Simulation summary

Within PET-OMAD-S (machine-learned potential), NbPd3Au5 in Imm2 is found to have a compression modulus of 179 GPa.
Within PET-MAD-S 1.6 (machine-learned potential), MgHgZn4Te6 in Cm is found to have a compression modulus of 43 GPa.
Ga2Al2PSb3 in No. 25 was studied in PET-OMat-S (machine-learned potential), where its compression modulus equals 52 GPa.
Ti5V3N2 in No. 139 was studied in HISS, where its compression modulus equals 214 GPa.
Within SevenNet-l3i5 (machine-learned potential), Rb4IBr3F4 in No. 38 is found to have a compression modulus of 17 GPa.
Within MACE-MPA-0 (machine-learned potential), Y2Co2Ga in No. 15 is found to have a compression modulus of 86 GPa.
Cr8Co in No. 139 was studied in MEAM (force field), where its compression modulus equals 188 GPa.
Within PET-OMat-S (machine-learned potential), Sr3Ru4Sn4 in No. 217 is found to have a compression modulus of 77 GPa.
Within DFT-PBEsol, SrZnGa in P63/mmc (remark: doubtful: it relaxed to a cell whose proportions differ from the given one's by over 8%) is found to have a compression modulus of 37 GPa.
Within r2SCAN+D3(BJ), Zr4Se2TeS5 in No. 8 is found to have a compression modulus of 33 GPa.
Within PET-OMat-S (machine-learned potential), Ba2ThAg2Se5 in No. 12 is found to have a compression modulus of 37 GPa.
CuAgIn2Sb2S8 in No. 44 was studied in PET-OMat-S (machine-learned potential), where its compression modulus equals 62 GPa.